Simulation summary

Pd on Hf's site in monoclinic HfO2 (P21/c) (charge -1, spin 1/2, about C1 symmetry, nucleus: O with 3 Hf at 2.14 to 2.25 Å and 1 Pd at 2.16 Å, 2.16 Å from the atom with the most spin) was studied in HSE06, where its ¹⁷O A-tensor eigenvalue of smallest magnitude equals -7.15 MHz, its principal component of A(¹⁷O) with the second-largest magnitude equals -7.33 MHz, its oxygen-17 hyperfine interaction tensor eigenvalue farthest from zero equals -17.3 MHz and its core-polarization contribution to the ¹⁷O isotropic hyperfine coupling constant equals 2.05 MHz. An ordered monolayer of the thiol C12H10S (R-SH → RS* + ½ H2, R = biphenyl-4-yl) on adsorbate-free Ta(110) surface (areal density 4.35 nm⁻², 2-molecule supercell) was studied in BEEF-vdW on rev-vdW-DF2 geometries (remark: not checked against measurements), where its per-molecule reaction energy ΔE_r (from the uncoated surface and gaseous reactant, ΔE_r < 0 favorable) equals -2.94 eV and its work function of the bare surface equals 5.00 eV. the 8-formula-unit SrZrO3 perovskite supercell with 1 Y substituted for Zr and 1 F for O (lowest-energy configuration found, zero stress, space group P1, pseudocubic axes with a ≤ b ≤ c) was studied in PBEsol on r2SCAN+rVV10 geometries (remark: not checked against measurements), where its mean Born dynamical charge of yttrium in the a direction equals 3.68 e, its bb component of the Born effective charge tensor averaged over Y sites equals 4.51 e, its mean yttrium Born dynamical charge along c equals 4.59 e, its mean Born dynamical charge of oxygen in the a direction equals -2.65 e, its bb component of the Born effective charge tensor averaged over O sites equals -2.78 e and its mean oxygen Born dynamical charge along c equals -2.78 e. Within rev-vdW-DF2, CH3CHCH on Al-terminated NiAl(100) is found to have a net charge of the adsorbed species by Bader analysis of -2.01 e, a work function change upon adsorption at one adsorbate per 1.0 nm² of -0.13 eV and a maximum harmonic vibrational wavenumber of the adsorbate of 2977 cm^-1. Within ωB97M-V/SMD//B3LYP-D4, the first intermediate in the aqueous cleavage of the Hf-O bond of Hf(OH)3-OHf(OH)3 (a cluster model of HfO2) by HF (no further explicit waters, etchant at 1 mol/L, a path on which the metal first binds the new group; at this point: with the bond whole and a new group other than water on the metal) is found to have a Hf–O(leaving group) Wiberg bond index of 0.82, a net atomic charge of the hafnium centre from intrinsic atomic orbitals of 1.84 e, a leaving O atom charge (IAO) of -0.86 e and a bond order (Wiberg) of the new Hf–F linkage of 0.69. Within HSE06, Pt on Sb's site in orthorhombic Sb2Se3 (Pnma) (on the 4c site with 6 Se neighbours at a mean 2.95 Å) is found to have a minimum Pt–Se interatomic distance in charge state +3 of 2.44 Å, an off-center displacement of Pt (charge state +3) of 0.65 Å, a minimum Pt–Se interatomic distance in charge state -1 of 2.43 Å, an off-center displacement of Pt (charge state -1) of 1.09 Å, a minimum Pt–Se interatomic distance in charge state -3 of 2.43 Å and an off-center displacement of Pt (charge state -3) of 1.82 Å. Within ωB97X-D3(BJ), an intermediate of the gas-phase ligand exchange BBr3 + BCl3 → BBr2Cl + BBrCl2 (singlet, with both the old and the new bonds) is found to have a B–Br separation for the bond that undergoes scission in the reaction of 2.11 Å, a MBO of the B–Br bond that breaks in the reaction of 0.82, a B–Cl separation for the bond that undergoes scission in the reaction of 1.97 Å, a MBO of the B–Cl bond that breaks in the reaction of 0.78, a separation of the boron and chlorine atoms between which the reaction forms a bond of 1.95 Å and a Mayer bond order of the new B–Cl bond made by the reaction of 0.81. An Os-for-Ga substitution (Os(Ga)) in GaN (spin-1/2 center with charge +2, near-Cs symmetry) was studied in HSE06, where its total net spin on gallium atoms equals 0.08 electrons, its total net spin on nitrogen atoms equals 0.29 electrons and its total net spin on osmium atoms equals 0.63 electrons.